Calculated properties

1. bare Ru(0001) versus α-cristobalite SiO2(101) with 4.9 single silanols per nm², initial uptake of bis(cyclopentadienyl)ruthenium with no inhibitor, under 10 Pa of precursor: transition-state theory on optB88-vdW//r2SCAN+rVV10 (no better than guessing on published processes) (remark: r2SCAN+rVV10 missed its lab check on sticking probabilities; first steps on ideal surfaces, not a film's selectivity; the limits are for a further step that takes 1 s or no time; this approach missed its lab check on selectivity; uptake on Ru(0001) may be too high) lower limit of log10 of the uptake rate on Ru(0001) over that on hydroxylated cristobalite (150 °C) 13.5, upper limit of log10 of the uptake rate on Ru(0001) over that on hydroxylated cristobalite (150 °C) 20.0